## Hf2InC in No. 160
RPA@r2SCAN results
E_form: -0.73 eV per atom

## In3GaTe6 in R3
hybrid DFT (HSE06) results
E_form: -0.28 eV per atom

## LiCaAs in No. 187
r2SCAN+D3(BJ) results
E_form: -1.09 eV per atom

## V2WSi6 in No. 21
hybrid DFT (HSE06) results
E_form: -0.47 eV per atom

## MoSi4C5 in No. 156
OFR2 results
E_form: -0.05 eV per atom

## W2IrNi in Pmm2
SOGGA11 results
E_form: -0.15 eV per atom

## Al2Ga2P2BiSb in Pmm2
LAK results
E_form: -0.27 eV per atom

## ScRhAu2 in No. 123
RPA@r2SCAN results
E_form: -0.68 eV per atom

## Au3B2 in No. 167
vdW-DF-C09 results
E_form: 0.50 eV per atom

## In7P2As2Sb3 in No. 119
DFT (r2SCAN) results
E_form: -0.29 eV per atom

## MoReSi in No. 189
BLYP results
remark: doubtful: it includes the strain energy of another functional's geometry
E_form: 0.01 eV per atom

## BiGaSeO6 in No. 149
DFT (PBEsol) results
E_form: -1.21 eV per atom